crystal, space group, system, method, calculated bandgap energy [eV]
cubic TiGe, F4̄3m, -, GW (G0W0@PBE), 0.41
tetragonal HfSnSi₂O₈, I4̄m2, -, PBEsol, 2.41
monoclinic Al₆Ga₂P₇N, Cm, +1.5% shear strain between [001] and [010], PBE, 0.60
Sn3Ge5, Cm, +2.25% shear strain between [010] and [100], PBEsol, 0.00
scheelite HfGeO₄, -, -, HSE06@PBE, 5.81
ordered MoS₁.₅Se₀.₅, -, "free-standing 2D crystal, +1.5% uniaxial strain along a shortest lattice vector, other dimensions held", r2SCAN, 1.48
trigonal Au₂SrSnO₄, P3̄m1, +2.4% biaxial strain in the (10-10) plane, PBEsol, 0.00
orthorhombic TiNbCoAl₃, Amm2, -, PBEsol, 0.00